Computed values

zinc-blende Si<sub>0.5</sub>Sn<sub>0.5</sub> by r²SCAN -> mean atomic volume 27.2 Å³ per atom